Computed values

antiparallel bilayer of PtSe2 on HfS2 midway between AbC AcB and AbC BaC stacking, sites labeled bottom to top, uppercase for anions and lowercase for cations, strained to the same lattice parameter by optB86b-vdW (remark: not checked against measurements; sensitive to the choice of valence shells) -> stacking energy ΔE$_{stack}$ relative to the AbC AcB registry 20.80 meV per unit cell, van der Waals gap (distance between facing atomic planes) 3.151 angstrom
an antiparallel bilayer of HfS2 with its upper layer shifted 1/6 of the cell's long diagonal from AbC CbA stacking, at +2% biaxial strain, sites lettered from the bottom, anions in capitals, AbC AcB is at 1/3 by r²SCAN+rVV10 (remark: not checked against measurements) -> stacking energy ΔE$_{stack}$ relative to the AbC AcB registry 38.31 meV per unit cell, van der Waals gap (distance between facing atomic planes) 3.384 angstrom, Δφ (electrostatic potential in vacuum, above minus below) 4.9 mV
an antiparallel bilayer of PtS2 in AbC CbA stacking, at -4% biaxial strain, sites lettered from the bottom, anions in capitals by LDA (remark: not checked against measurements) -> stacking energy ΔE$_{stack}$ relative to the AbC AcB registry 81.28 meV per unit cell, van der Waals gap (distance between facing atomic planes) 3.664 angstrom
antiparallel PtSe$_{2}$ homobilayer with the stacking sequence AbC CbA, stacking notation starts at the bottom, capitals mark anions by r²SCAN+rVV10 (remark: not checked against measurements) -> stacking energy ΔE$_{stack}$ relative to the AbC AcB registry 109.26 meV per unit cell, van der Waals gap (distance between facing atomic planes) 3.860 angstrom
antiparallel HfSe$_{2}$ homobilayer with the stacking sequence AbC CbA, strain: -2% biaxial, stacking order: bottom → top, anions: uppercase by rev-vdW-DF2 (remark: not checked against measurements; rough, as the gap is nearly or fully closed; sensitive to the choice of valence shells) -> stacking energy ΔE$_{stack}$ relative to the AbC AcB registry 67.61 meV per unit cell, van der Waals gap (distance between facing atomic planes) 3.605 angstrom
an antiparallel bilayer of SnS2 on HfS2 in AbC CbA stacking, sites lettered from the bottom, anions in capitals, strained to a common lattice by LDA (remark: not checked against measurements) -> stacking energy ΔE$_{stack}$ relative to the AbC AcB registry 67.98 meV per unit cell, van der Waals gap (distance between facing atomic planes) 3.477 angstrom, Δφ (electrostatic potential in vacuum, above minus below) 97.5 mV
an antiparallel bilayer of ZrSe2 midway between AbC AcB and AbC BaC stacking, sites lettered from the bottom, anions in capitals by rev-vdW-DF2 (remark: not checked against measurements; sensitive to the choice of valence shells) -> stacking energy ΔE$_{stack}$ relative to the AbC AcB registry 13.12 meV per unit cell, van der Waals gap (distance between facing atomic planes) 3.150 angstrom
an antiparallel bilayer of PtSe2 on HfSe2 midway between AbC AcB and AbC BaC stacking, sites lettered from the bottom, anions in capitals, strained to a common lattice by r²SCAN+rVV10 (remark: not checked against measurements) -> stacking energy ΔE$_{stack}$ relative to the AbC AcB registry 23.30 meV per unit cell, van der Waals gap (distance between facing atomic planes) 3.245 angstrom, Δφ (electrostatic potential in vacuum, above minus below) -53.4 mV
an antiparallel bilayer of SnS2 on ZrS2 midway between AbC AcB and AbC BaC stacking, sites lettered from the bottom, anions in capitals, strained to a common lattice by LDA (remark: not checked against measurements) -> stacking energy ΔE$_{stack}$ relative to the AbC AcB registry 25.51 meV per unit cell, van der Waals gap (distance between facing atomic planes) 2.933 angstrom, Δφ (electrostatic potential in vacuum, above minus below) 35.7 mV
antiparallel 2L SnS$_{2}$ at the AbC AcB → AbC BaC sliding midpoint, strain: +2% biaxial, stacking order: bottom → top, anions: uppercase by HSE06-D3(BJ) on r²SCAN+rVV10 geometries (remark: not checked against measurements; sensitive to the layer spacing, which this method didn't relax) -> stacking energy ΔE$_{stack}$ relative to the AbC AcB registry 27.33 meV per unit cell
an antiparallel bilayer of HfS2 on ZrS2 in AbC BaC stacking, sites lettered from the bottom, anions in capitals, strained to a common lattice by HSE06-D3(BJ) on r²SCAN+rVV10 geometries (remark: not checked against measurements; sensitive to the layer spacing, which this method didn't relax) -> stacking energy ΔE$_{stack}$ relative to the AbC AcB registry 3.02 meV per unit cell
an antiparallel bilayer of PtSe2 on SnS2 midway between AbC AcB and AbC BaC stacking, sites lettered from the bottom, anions in capitals, strained to a common lattice by rev-vdW-DF2 (remark: not checked against measurements; sensitive to the choice of valence shells) -> stacking energy ΔE$_{stack}$ relative to the AbC AcB registry 24.26 meV per unit cell, van der Waals gap (distance between facing atomic planes) 3.065 angstrom